Simulation summary

Formula  Space group  experimental value  Theory  Result
BHf3N3Zr  No. 221  -  r²SCAN  ΔEf -1.68 eV atom⁻¹
delafossite AlAuO2  No. 166  -  r2SCANh  calculated bandgap energy 1.68 eV
Au3Sb4Y3  No. 220  -  HSE  calculated bandgap energy 0.97 eV
Li2TeBr6  P-31m  -  r2SCAN+rVV10  mean atomic volume 27.3 Å³ per atom
FeSbTe  No. 14  density 7.97 g/cm³ (arsenopyrite type, 298 K, X-ray density)  r²SCAN  density 8.24 g/cm3; decomposition energy ΔEd (compound minus competing phases) 111 meV per atom; cohesive energy of the solid 3.14 eV atom⁻¹
LiNi3O6  C2/m  -  r2SCAN+U  density 4.65 g/cm3; decomposition energy ΔEd (compound minus competing phases) 62 meV per atom
CsRh2P2  I4/mmm  -  r2SCAN+rVV10  density 6.09 g/cm3; decomposition energy ΔEd (compound minus competing phases) -110 meV per atom; cohesive energy of the solid 4.77 eV atom⁻¹; total DOS at the Fermi energy 0.26 per eV per atom
SmCrO4  I41/amd  -  GGA-PBE  ΔEf -2.62 eV atom⁻¹